Calculated properties

TiMoS4 (No. 187)
functional: GFN1-xTB (tight binding)
remark: doubtful: it relaxed to a cell whose proportions differ from the given one's by over 8%
atomic volume: 17.6 Å3/atom